{"formula": "reaction Ru(EtCp)(dmpd)(g) + 14 O2(g) → Ru(s) + 14 CO2(g) + 10 H2(g)", "case": "dmpd: 2,4-dimethylpentadienyl", "xc": "ωB97M-V with measured sublimation enthalpies", "remark": "this method missed its lab check", "enthalpy of reaction at 298 K [eV]": -57.11}
{"formula": "reaction MoCp(CO)2(NO)(g) + 4/9 (CH3)2NNH2(g) → Mo(s) + 5/6 CpH(g) + 4/9 CH3NCH2(g) + 3/2 CO2(g) + 4/3 HCN(g) + 1/18 N2(g)", "xc": "CCSD(T) with measured sublimation enthalpies", "enthalpy of reaction at 298 K [eV]": -0.90}